otherwise H-terminated Si(001)-2×1, band of the bend of CH bonded to C and Si (the highest in wavenumber of 3 such; one mode per cell) at the reacting site after the step C2H2(g) → C2H2* (at the two atoms of one dimer (bare Si and bare Si)), cell area 2.4 nm² by rev-vdW-DF2 (remark: the product may have lower forms) -> harmonic frequency 1210 cm^-1